Calculated properties

Compound, Symmetry, System, Theory, Remark, Theoretical band gap Eg [eV]
Ta2NbW3Mo6(001) surface, Immm, 13.4 Å film, DFT-HSE06, -, 0.0
La3Pt3Ge, P-1, -, DFT-PBEsol, doubtful: it relaxed to a cell whose proportions differ from the given one's by over 8%, 0.0
Sr2GeO4 (strontium orthogermanate), I4/mmm, -, PBEsol0, -, 5.3
YNiSiN, -, "(100)-cut slab, about 7 Å thick (on the ordered crystal's own axes), with Co for the outermost Ni", DFT-HSE06, -, 0.0
EuPd3, -, "(111)-cut slab, about 7 Å thick", DFT-PBEsol, -, 0.0
YRh2B2C, -, "(100)-cut slab, about 8 Å thick, with Cu for the outermost Rh", DFT-HSE06, -, 0.0
La3RuIn(10-10) surface, P63/mmc, 19.5 Å film, DFT-HSE06, -, 0.0
NaCN4H3O, Pmma, -, DFT (LDA), -, 4.8
Pd2NiAu(10-10) surface, R-3m, 6.4 Å film, DFT-HSE06, -, 0.0
Pb5Se4Te(100) surface, I4/mmm, 8.7 Å film, DFT-PBEsol, -, 0.7
Mo3Cu, Pm-3n, -, DFT-PBEsol, -, 0.0
Ba2GeNAs(010) surface, P21/m, 10.4 Å film, HSE12, -, 0.9